## SiO2(101) (α-cristobalite, single SiOH: 4.9 nm⁻²), O atom (bonded to C and Ga; accepting 2 H bonds from O) of intact adsorbed GaMe2(OiPr), areal coverage of 0.61 per square nanometer
r2SCAN ΔSCF on r2SCAN+rVV10 geometries results
remark: its lab check passed, but had no case like this
BE(O 1s) relative to E_vac of the surface prior to adsorption (single-line experimental calibration): 536.80 eV
O 1s core-level shift with respect to the substrate line: -1.17 eV
initial-state component of the O 1s binding energy shift with respect to the substrate line: -0.50 eV
final-state relaxation term in BE(O 1s) − BE(substrate O 1s): -0.67 eV

## bare Cu(111), O atom (bonded to P, and to Cu of the surface) of intact adsorbed BuPO3H2, coverage 0.67 per nm²
PBEsol ΔSCF on r2SCAN+rVV10 geometries results
remark: its lab check passed, but had no case like this
binding energy of the O 1s photoemission line (zero at the Fermi level, calibrated using one measured line): 531.34 eV

## amorphous InGaZnO4 with 6.9 OH groups/nm², O atom (in C4H11O3Si; bonded to C and Si) of the adsorbed product of the step O-Si(OEt)3* + H2O → O-Si(OH)(OEt)2* + EtOH (earlier: Si(OEt)4 binds at O-H and loses OEt as EtOH), areal coverage of 0.86 per square nanometer
r2SCAN ΔSCF on r2SCAN+rVV10 geometries results
remark: its lab check passed, but had no case like this; one small patch, and a learned potential made the glass; the surface is metastable, as it has a lower form; the product may have lower forms
BE(O 1s) relative to E_vac of the surface prior to adsorption (single-line experimental calibration): 536.42 eV
O 1s core-level shift with respect to the substrate line: 1.88 eV
initial-state component of the O 1s binding energy shift with respect to the substrate line: 0.03 eV
final-state relaxation term in BE(O 1s) − BE(substrate O 1s): 1.85 eV

## bare bixbyite In2O3(111), surface O atom (bonded to 3 In, and to C of the adsorbate; 0.1 Å above the adsorbate-free surface's top heavy atom) beside intact adsorbed acetylacetone (enol), coverage 0.56 per nm²
HSE06 ΔSCF on r2SCAN+rVV10 geometries results
remark: at best metastable, as a reacted form is lower
BE(O 1s) relative to E_vac of the surface prior to adsorption (single-line experimental calibration): 536.03 eV
O 1s core-level shift with respect to the substrate line: 1.13 eV

## bixbyite (Ia-3) Y2O3 with a hydroxylated (111) face carrying bridging OH at an areal density of 3.1 nm⁻², O atom (in C5H7O2; bonded to C, and to 2 Y of the surface) of reacted acetylacetone (enol) (split into C5H7O2 (on Y) and H (on O)), areal coverage of 0.52 per square nanometer
HSE06 ΔSCF on r2SCAN+rVV10 geometries results
remark: its lab check passed, but had no case like this; other products may be lower
BE(O 1s) relative to E_vac of the surface prior to adsorption (single-line experimental calibration): 535.68 eV
O 1s core-level shift with respect to the substrate line: 2.87 eV

## Si0.5Ge0.5(100)-(2×1):Cl with one Cl per dimer atom, O atom (bonded to Si and Ge of the surface) of reacted O3 (split into 2 × O (on Si) and O (on Ge and Si)), areal coverage of 0.82 per square nanometer
r2SCAN ΔSCF on r2SCAN+rVV10 geometries results
remark: one random arrangement of the alloy; other products may be lower
BE(O 1s) relative to E_vac of the surface prior to adsorption (single-line experimental calibration): 536.61 eV

## hydroxylated monoclinic ZrO2(-111), with 4.5 bridging OH per nm², O atom (bonded to C, and to Zr of the surface; accepting an H bond from O) of intact adsorbed CF3COOH, coverage 0.75 per nm²
r2SCAN ΔSCF on r2SCAN+rVV10 geometries results
remark: its lab check passed, but had no case like this; at best metastable, as a reacted form is lower; a bond of the surface opens
BE(O 1s) relative to E_vac of the surface prior to adsorption (single-line experimental calibration): 536.06 eV
O 1s core-level shift with respect to the substrate line: 1.40 eV
initial-state component of the O 1s binding energy shift with respect to the substrate line: 0.40 eV
final-state relaxation term in BE(O 1s) − BE(substrate O 1s): 1.00 eV

## hydroxylated MgO(111), with 13.1 bridging OH per nm², surface O atom (bonded to H and 2 Mg, and to Si of the adsorbate; donating an H bond to Cl; 0.3 Å above the adsorbate-free surface's top heavy atom; one of 2 alike) beside reacted SiH2Cl2 (split into SiH2 (on O) and 2 × Cl (with no bond to the surface)), coverage 1.09 per nm²
r2SCAN ΔSCF on r2SCAN+rVV10 geometries results
remark: its lab check passed, but had no case like this; other products may be lower
BE(O 1s) relative to E_vac of the surface prior to adsorption (single-line experimental calibration): 535.01 eV
O 1s core-level shift with respect to the substrate line: 2.78 eV
initial-state component of the O 1s binding energy shift with respect to the substrate line: 2.56 eV
final-state relaxation term in BE(O 1s) − BE(substrate O 1s): 0.22 eV